Simulation summary

| Formula | Symmetry | System | measured | Functional | Remark | Ionization potential [eV] |
|---|---|---|---|---|---|---|
| orthorhombic Cs2S3(100) surface | Cmc2_1 | 7.6 Å film | - | HSE06@PBE | - | 4.79 |
| trigonal ordered Cd0.5Mg0.5Te(11-20) surface | P3m1 | 9.1 Å film | - | LDA | - | 5.82 |
| ilmenite-type LiNbO3(0001) surface | R-3 | 18.9 Å film | - | r2SCAN+rVV10 | - | 6.99 |
| orthorhombic ordered Mg0.5Zn0.5O(010) surface | Pmc2_1 | 22.4 Å film | - | r2SCAN | - | 5.17 |
| 3C-AlN(110) surface | - | 9.3 Å film | AlN (P63mc): ionisation energy 9.5 eV (air-exposed epitaxial film, unchanged after sputter and anneal, synchrotron ARUPS) | PBEsol+D3 | - | 5.72 |
| monoclinic ordered BiSbSe1.5Te1.5 | Cm | nanosheet, 1 layer | - | HSE06@PBE | doubtful | 5.76 |
| monoclinic ordered Sc0.75Al0.25N(010) surface | C2/m | 4.6 Å film | - | HSE03 | - | 3.91 |
| ordered Hf0.75Ti0.25Se2 | - | nanosheet | - | PBE | - | 5.40 |